Calculated properties

S-doped layered hexagonal ZnO, held flat, with S on 8.33% of anion sites (stress-free, Zn48O44S4 cell) was studied in DFT-r2SCAN (remark: not checked against measurements), where its energy relative to the wurtzite phase equals 159.9 meV per formula unit. rock-salt Al0.67Sc0.33N co-doped with 2.08 at.% Zn and 2.08 at.% Hf (cation basis) (stress-free, one quasi-random Al30Sc16HfZnN48 cell) was studied in DFT-r2SCAN (remark: the same calculation in r2SCAN+rVV10 missed its lab check), where its energy relative to the wurtzite phase equals 151.7 meV per formula unit. Within DFT-r2SCAN, AlN:Be,Ti (4.17 and 4.17 cat%, respectively), layered hexagonal structure with the layers fixed flat (stress-free, one quasi-random Al44Be2Ti2N48 cell) (remark: not checked against measurements) is found to have an energy relative to the wurtzite phase of 202.8 meV per formula unit. Within r2SCAN+rVV10, zinc blende AlN with Mg on 6.25% of the cation sites and compensating vacancies on 2.08% of the N sites (stress-free, one quasi-random Al45Mg3N47 cell) (remark: not checked against measurements) is found to have an energy relative to the wurtzite phase of 45.9 meV per formula unit. zinc blende Zn0.67Mg0.33O with Si on 2.08% of the cation sites and compensating vacancies on 2.08% of the cation sites (stress-free, one quasi-random Zn30Mg16SiO48 cell) was studied in HSE06 on r2SCAN+rVV10 geometries (remark: not checked against measurements), where its energy relative to the wurtzite phase equals 31.9 meV per formula unit. AlN:In,La (12.5 and 12.5 cat%, respectively), layered hexagonal structure with the layers fixed flat (stress-free, one quasi-random Al36In6La6N48 cell) was studied in HSE06 on r2SCAN+rVV10 geometries (remark: not checked against measurements), where its energy relative to the wurtzite phase equals 303.6 meV per formula unit. Within r2SCAN+rVV10, Mg/Sn co-doped zinc-blende AlN (8.33% Mg and 8.33% Sn, as fractions of cation sites) (stress-free, one quasi-random Al40Mg4Sn4N48 cell) (remark: not checked against measurements) is found to have an energy relative to the wurtzite phase of 30.7 meV per formula unit. Within DFT-r2SCAN, rock-salt Al0.75Sc0.25N co-doped with 2.08 at.% Mg and 2.08 at.% Zr (cation basis) (stress-free, one quasi-random Al34Sc12ZrMgN48 cell) (remark: the same calculation in r2SCAN+rVV10 missed its lab check) is found to have an energy relative to the wurtzite phase of 194.6 meV per formula unit. Within r2SCAN+rVV10, Al0.67Sc0.33N:Ca,Hf (8.33 and 8.33 cat%, respectively), layered hexagonal structure with the layers fixed flat (stress-free, one quasi-random Al24Sc16Hf4Ca4N48 cell) (remark: not checked against measurements) is found to have an energy relative to the wurtzite phase of 51.9 meV per formula unit. rock-salt AlN co-doped with 25 at.% Zn and 8.33 at.% Mo (cation basis) (stress-free, one quasi-random Al32Zn12Mo4N48 cell) was studied in r2SCAN+rVV10 (remark: this method missed its lab check; an electronic state is unsure; a structure has almost no gap, so the k-mesh may be too coarse), where its energy relative to the wurtzite phase equals 308.5 meV per formula unit. Within r2SCAN+rVV10, Al0.67Sc0.33N:Zn,Si (2.08 and 2.08 cat%, respectively), layered hexagonal structure with the layers fixed flat (stress-free, one quasi-random Al30Sc16SiZnN48 cell) (remark: not checked against measurements) is found to have an energy relative to the wurtzite phase of 80.4 meV per formula unit. Within DFT-r2SCAN, rock-salt AlN co-doped with 4.17 at.% In and 4.17 at.% Gd (cation basis) (stress-free, one quasi-random Al44In2Gd2N48 cell) (remark: the same calculation in r2SCAN+rVV10 missed its lab check) is found to have an energy relative to the wurtzite phase of 432.0 meV per formula unit.